Calculations on an interstitial F atom complexed with a B-for-C substitution in 4H-silicon carbide (P6_3mc, hexagonal) (4H polytype, charge +4, Cs symmetry, atom: the defect's B, with 3 C and 3 Si as neighbours) with HSE06 at r²SCAN's lattice yield an Einstein frequency along the stiffest axis (all other atoms fixed, 96-site supercell, single k-point) of 594 1/cm.
Calculations on a Si-for-Hf substitution in ferroelectric orthorhombic hafnia (charge -2, C1 symmetry, atom: the defect's Si, with 3 O as neighbours) with HSE06 at r²SCAN's lattice yield an ωE (stiffest axis, all other atoms clamped) of 427 1/cm.